Calculated properties

According to r²SCAN on HSE06 geometries, carbon at the nitrogen position adjacent to carbon at the nitrogen position (C<sub>N</sub>–C<sub>N</sub>) in wurtzite aluminium nitride (space group P6<sub>3</sub>mc, No. 186) (charge -1, spin 1/2, about Cs symmetry, nucleus: C with 4 Al at 1.91 to 1.97 Å, part of the defect and with the most spin) has a net spin on the atom (in its Voronoi cell) of 0.379 electrons.
At the DD-PBE0 on HSE06 geometries level, nitrogen at the oxygen position adjacent to magnesium at the hafnium position (N<sub>O</sub>–Mg<sub>Hf</sub>) in o-hafnium(IV) oxide (space group Pca2<sub>1</sub>, No. 29) (charge +2, spin 1/2, on the O site with 3 Hf at a mean 2.10 Å, about C1 symmetry, nucleus: Hf with 6 O at 2.05 to 2.22 Å and 1 N at 2.31 Å, 2.31 Å from the atom with the most spin) (remark: the electron may be partly the host's own) shows a net spin on the atom (in its Voronoi cell) of 0.006 electrons.
According to r²SCAN on HSE06 geometries, chromium at an interstitial site adjacent to a substitutional tin impurity (Cr<sub>i</sub>–Sn<sub>Si</sub>) in diamond cubic elemental silicon (charge +1, spin 5/2, about C2v symmetry, nucleus: Si with 4 Si at 2.34 to 2.36 Å, 4.54 Å from the atom with the most spin, mean of 4 alike) has a net spin on the atom (in its Voronoi cell) of 0.009 electrons.
According to HSE06, vanadium at the silicon position adjacent to fluorine at the carbon position in 4H-carborundum (4H polytype, charge 0, spin 1, on the hexagonal site of Si and the quasi-cubic site of C, about Cs symmetry, nucleus: V with 1 F at 1.95 Å and 3 C at 1.99 to 2.01 Å, part of the defect and with the most spin) has a net spin on the atom (in its Voronoi cell) of 1.868 electrons, a net s spin on the atom (in its PAW sphere) of 0.018 electrons, a net p spin on the atom (in its PAW sphere) of 0.006 electrons and a net d spin on the atom (in its PAW sphere) of 1.800 electrons.
According to r²SCAN on HSE06 geometries, bismuth at the yttrium position (Bi<sub>Y</sub>) in cubic yttrium sesquioxide (space group Ia-3, No. 206) (charge -1, spin 1/2, on the Y site with 6 O at a mean 2.28 Å, about C3 symmetry, nucleus: Y with 6 O at 2.19 to 2.38 Å, 3.56 Å from the atom with the most spin, mean of 3 alike) (remark: this charge is never the stable one) has a net spin on the atom (in its Voronoi cell) of 0.002 electrons.
At the PBEsol on HSE06 geometries level, cobalt at the zirconium position (Co<sub>Zr</sub>) in monoclinic zirconium(IV) oxide (charge 0, spin 5/2, about C1 symmetry, nucleus: Co with 6 O at 1.84 to 2.15 Å, part of the defect and with the most spin) shows a net spin on the atom (in its Voronoi cell) of 3.038 electrons.
According to r²SCAN on HSE06 geometries, vanadium at the silicon position in sinoite (disilicon dinitride oxide) (charge 0, spin 1/2, about C1 symmetry, nucleus: Si with 1 O at 1.62 Å and 3 N at 1.71 to 1.73 Å, 3.16 Å from the atom with the most spin) has a net spin on the atom (in its Voronoi cell) of 0.007 electrons.
At the DD-PBE0 on HSE06 geometries level, W on Hf's site next to Y on Zr's site in HfZrO4 (space group Pc) (polar orthorhombic phase, Hf and Zr in alternate (001) planes, charge -1, spin 1, about C1 symmetry, nucleus: Hf with 7 O at 2.03 to 2.26 Å, 3.48 Å from the atom with the most spin) shows a net spin on the atom (in its Voronoi cell) of 0.003 electrons.
At the r²SCAN on HSE06 geometries level, chromium at the gallium position (Cr<sub>Ga</sub>) in zincblende gallium monophosphide (space group F-43m, No. 216) (charge -2, spin 5/2, about Td symmetry, nucleus: Ga with 4 P at 2.35 to 2.36 Å, 7.72 Å from the atom with the most spin, mean of 12 alike) shows a net spin on the atom (in its Voronoi cell) of 0.004 electrons.
According to r²SCAN on HSE06 geometries, aluminum at the tin position adjacent to aluminum at the tin position (Al<sub>Sn</sub>–Al<sub>Sn</sub>) in rutile tin(IV) oxide (charge 0, spin 1, about C1 symmetry, nucleus: Sn with 6 O at 2.06 to 2.10 Å, 3.54 Å from the atom with the most spin) has a net spin on the atom (in its Voronoi cell) of -0.001 electrons.
At the PBEsol on HSE06 geometries level, scandium at the gallium position adjacent to iron at the gallium position (Sc<sub>Ga</sub>–Fe<sub>Ga</sub>) in wurtzite gallium mononitride (space group P6<sub>3</sub>mc, No. 186) (charge 0, spin 5/2, about C1 symmetry, nucleus: Fe with 4 N at 1.94 to 1.97 Å, part of the defect and with the most spin) shows a net spin on the atom (in its Voronoi cell) of 3.799 electrons.
At the r²SCAN on HSE06 geometries level, a vacancy of Ge next to interstitial F in diamond-cubic Ge (space group Fd-3m) (at the measured lattice, charge 0, spin 1/2, about Cs symmetry, nucleus: Ge with 3 Ge at 2.43 to 2.46 Å and 1 F at 2.80 Å, with the most spin) (remark: sensitive to the k-mesh) shows a net spin on the atom (in its Voronoi cell) of 0.464 electrons.
According to PBEsol on HSE06 geometries, Sc on La's site in hexagonal La2O3 (space group P-3m1) (charge -1, spin 1/2, about Cs symmetry, nucleus: La with 7 O at 2.36 to 2.84 Å, 5.34 Å from the atom with the most spin) (remark: the cell is far too small for this state) has a net spin on the atom (in its Voronoi cell) of 0.062 electrons.
According to HSE06, rhodium at the titanium position (Rh<sub>Ti</sub>) in rutile (titanium(IV) oxide) (charge +2, spin 3/2, about C2 symmetry, nucleus: Ti with 6 O at 1.80 to 2.19 Å, 3.07 Å from the atom with the most spin, mean of 2 alike) (remark: the ground state is unsure) has a net spin on the atom (in its Voronoi cell) of -0.007 electrons, a net s spin on the atom (in its PAW sphere) of 0.001 electrons, a net p spin on the atom (in its PAW sphere) of 0.003 electrons and a net d spin on the atom (in its PAW sphere) of -0.011 electrons.
According to PBEsol on HSE06 geometries, chromium at the germanium position (Cr<sub>Ge</sub>) in tetragonal germanium(IV) oxide (charge +1, spin 1/2, about D2h symmetry, nucleus: Ge with 6 O at 1.87 to 1.96 Å, 3.46 Å from the atom with the most spin, mean of 4 alike) has a net spin on the atom (in its Voronoi cell) of 0.003 electrons.
At the DD-PBE0 on HSE06 geometries level, a hafnium monovacancy adjacent to a silicon antisite on the hafnium site (V<sub>Hf</sub>–Si<sub>Hf</sub>) in hafnium(IV) silicate (space group I4<sub>1</sub>/amd, No. 141) (charge 0, spin 1, about C1 symmetry, nucleus: Si with 4 O at 1.61 to 1.70 Å, 1.7 Å from the atom with the most spin) shows a net spin on the atom (in its Voronoi cell) of -0.005 electrons.
According to PBEsol on HSE06 geometries, iron at an interstitial site (Fe<sub>i</sub>) in zincblende gallium monoarsenide (space group F-43m, No. 216) (charge +2, spin 2, about C3v symmetry, nucleus: Fe with 4 As at 2.48 to 2.61 Å and 6 Ga at 2.86 to 3.00 Å, part of the defect and with the most spin) has a net spin on the atom (in its Voronoi cell) of 2.921 electrons.